Simulation summary

| crystal | symmetry | case | functional | remark | result |
|---|---|---|---|---|---|
| NbMo2W | Ama2 | - | WC | - | N(E) within ~0.4 eV of E_F 0.756 states/eV per atom |
| Co4ZrTaSi4 | Cmmm | - | r2SCAN | - | N(E) within ~0.4 eV of E_F 0.473 states/eV per atom; highest phonon frequency at q = 0 for the cell used in the calculation 549.2 1/cm; enthalpy of mixing ΔH_mix from the I4/mmm end members Co2ZrSi2 and Co2TaSi2 3.282 meV per atom |
| Mo3C2P | R32 | - | r2SCAN | - | N(E) within ~0.4 eV of E_F 0.282 states/eV per atom; shear modulus (VRH average) 184.0 GPa; polycrystalline Young's modulus (Hill) 456.9 GPa; highest phonon frequency at q = 0 for the cell used in the calculation 542.3 1/cm; enthalpy of mixing ΔH_mix from the P-6m2 end members MoP and MoC 207.1 meV per atom; Poisson's ratio from the Hill-averaged bulk and shear moduli 0.242 |
| CoV | Pm-3m | - | rev-vdW-DF2 | - | N(E) within ~0.4 eV of E_F 1.273 states/eV per atom; spin polarisation near the Fermi level 43.02 %; highest spin magnetic moment among all atomic sites 1.178 Bohr magnetons |
| Hf2ScCu3Al6 | C2/m | - | r2SCAN+SOC | - | N(E) within ~0.4 eV of E_F 0.374 states/eV per atom; enthalpy of mixing ΔH_mix from the P4/mmm end members HfCuAl2 and ScCuAl2 -3.042 meV per atom |
| Hf3ScTi4As4 | I4mm | - | v2-sregTM | - | N(E) within ~0.4 eV of E_F 0.556 states/eV per atom |
| Rh3Cu6InSn2 | C2/m | - | LDA | - | N(E) within ~0.4 eV of E_F 0.380 states/eV per atom |
| SrRu2GeP | I4mm | - | LDA | - | N(E) within ~0.4 eV of E_F 0.447 states/eV per atom |
| Pt2Ni4Al3Ge3 | I4/mmm | - | r2SCAN | - | N(E) within ~0.4 eV of E_F 0.366 states/eV per atom |
| La2Y4SnSiC2 | I4/mmm | - | r2SCAN | - | N(E) within ~0.4 eV of E_F 0.455 states/eV per atom; highest phonon frequency at q = 0 for the cell used in the calculation 467.5 1/cm |
| Hg3Mn3Se4Te2 | P3m1 | - | HSE06 | not the ground state | N(E) within ~0.4 eV of E_F 0.025 states/eV per atom; spin polarisation near the Fermi level 83.68 %; highest spin magnetic moment among all atomic sites 4.593 Bohr magnetons |
| CdO | P3221 | on the lattice of HgO | r2SCAN+D4 | - | N(E) within ~0.4 eV of E_F 0.129 states/eV per atom |
| Ga3AlN2SbP | Cm | - | r2SCAN-L | - | N(E) within ~0.4 eV of E_F 0.214 states/eV per atom |
| Cd4Sn2SeTe5 | P3m1 | - | LDA | - | N(E) within ~0.4 eV of E_F 0.234 states/eV per atom |
| InPbTe | C2/m | - | r2SCAN+rVV10+SOC | - | N(E) within ~0.4 eV of E_F 0.183 states/eV per atom |
| Ca2Pd2Ru2Si3Ge | C2 | - | r2SCAN | - | N(E) within ~0.4 eV of E_F 0.374 states/eV per atom; highest phonon frequency at q = 0 for the cell used in the calculation 380.3 1/cm; enthalpy of mixing ΔH_mix from the I-4m2 end members CaPdRuGe2 and CaPdRuSi2 -1.332 meV per atom |
| SrPd2As2 | Fmmm | - | WC | - | N(E) within ~0.4 eV of E_F 0.413 states/eV per atom |
| MnFe5 | P2/m | - | r2SCAN | doubtful: the cell isn't fully relaxed | N(E) within ~0.4 eV of E_F 0.938 states/eV per atom; spin polarisation near the Fermi level -45.39 %; highest spin magnetic moment among all atomic sites 3.152 Bohr magnetons |
| WNi3Zn2 | P4/mmm | - | r2SCAN+rVV10 | - | N(E) within ~0.4 eV of E_F 0.509 states/eV per atom |
| Pd8Au2AlIn | P-1 | - | LAK | - | N(E) within ~0.4 eV of E_F 0.485 states/eV per atom |
| TaWPd6 | Cmmm | - | WC | - | N(E) within ~0.4 eV of E_F 0.513 states/eV per atom |
| Ga2SbBi | I-42d | - | r2SCAN | - | N(E) within ~0.4 eV of E_F 0.042 states/eV per atom |
| TiCo3Al2 | P4/mmm | - | PBEsol+SOC | - | N(E) within ~0.4 eV of E_F 0.658 states/eV per atom; highest spin magnetic moment among all atomic sites 0.414 Bohr magnetons; maximum on-site orbital magnetic moment (absolute value) 0.015 Bohr magnetons |
| Pt3Te2Se4 | Cm | - | r2SCAN+D3(BJ) | - | N(E) within ~0.4 eV of E_F 0.291 states/eV per atom; highest phonon frequency at q = 0 for the cell used in the calculation 212.1 1/cm |
| V2AlZn2 | P1 | - | HSE06 | - | N(E) within ~0.4 eV of E_F 0.314 states/eV per atom; highest phonon frequency at q = 0 for the cell used in the calculation 353.3 1/cm |
| Co2CuIn | P4/mmm | - | r2SCAN | - | N(E) within ~0.4 eV of E_F 0.614 states/eV per atom; spin polarisation near the Fermi level -50.38 %; highest phonon frequency at q = 0 for the cell used in the calculation 261.4 1/cm; highest spin magnetic moment among all atomic sites 1.807 Bohr magnetons |
| Y3Zn2CdIn6 | C2/m | - | LDA | - | N(E) within ~0.4 eV of E_F 0.381 states/eV per atom |
| Cd3HgTl4Cl4 | I-42m | +1.2% biaxial strain in the (001) plane | r2SCAN | doubtful | N(E) within ~0.4 eV of E_F 0.090 states/eV per atom |
| TiMoGeC3 | P3m1 | +0.8% biaxial strain in the (0001) plane | r2SCAN | - | N(E) within ~0.4 eV of E_F 0.172 states/eV per atom; E_strain 1.929 meV per atom; avg. in-plane stress (+ = tension) 2.914 GPa |
| In5Al2As4Bi3 | R3m | on the lattice of In5Al2As4Sb3 | PBEsol | - | N(E) within ~0.4 eV of E_F 0.102 states/eV per atom |
| W6PbGe2P3 | Cmm2 | - | optB88-vdW | - | N(E) within ~0.4 eV of E_F 0.472 states/eV per atom |
| La5YAu4Ga2 | I4mm | - | optB86b-vdW | doubtful: the average over energy may be far from the value at the Fermi level itself, and can even change the other way | N(E) within ~0.4 eV of E_F 0.875 states/eV per atom |